Simulation summary

At the r2SCAN meta-GGA level, Cu₄Sr₅ (space group P6₃/mcm, hexagonal) shows a Cu 3d orbital occupancy per atom of 9.9 and an occupied Cu 3d band centre relative to EF of -2.75 eV.

According to r2SCAN+rVV10, C7H8ClN3O4S2 (space group P21) has a [101] hole mass of 5.6 m0.